Calculated properties

ferroelectric orthorhombic HfO2, interstitial H, net spin 0 μB at charge +1 and 1 μB at charge 0 | DD-r²SCAN (remark: one charge is never the lowest (negative U); from an extrapolated curve; such values missed their lab check) | energy released on relaxing charge state 0 from the equilibrium geometry of charge state +1 to its own: 1.45 eV | dimensionless Huang–Rhys coupling constant S for the defect relaxing in charge state 0 from its charge +1 geometry: 32